CdHg2Se3 in Cc, (010) surface, 6.5 Å film; HSE; calculated band-gap energy: 1.63 eV
Ir-Ni-Cu-Al compound Ir2NiCu2Al3 in #35, Pt-on-Ni substitution, substitution level 1/4; GAM (remark: doubtful: it includes the strain energy of another functional's geometry); substitution energy: -0.13 eV
YInO3 in P63cm; HSE (remark: doubtful: it includes the strain energy of another functional's geometry); formation energy from the elements: -2.69 eV/atom
Al2Ga3P3Sb2 in #160, (11-20) slab, 8.1 Å slab; optPBE-vdW; electron affinity: 4.20 eV
hafnium zirconium titanium nitride (Hf2ZrTiN4) in #12, (010) slab, 4.7 Å slab; GGA-PBEsol; calculated band-gap energy: 0.00 eV
yttrium nickel aluminum germanide (YNiAl4Ge2) in #166, (11-20) slab, 4.1 Å slab; GGA-PBEsol; calculated band-gap energy: 0.00 eV
Ti6O in Cmmm, (010) surface, 4.1 Å film; GGA-PBEsol; calculated band-gap energy: 0.00 eV
Sc-Hf-Ag compound ScHfAg4 in #123; PET-OMAD-S (machine-learned potential); minimum optical phonon frequency ω_min at the Γ point (imaginary modes negative): 85.64 cm⁻¹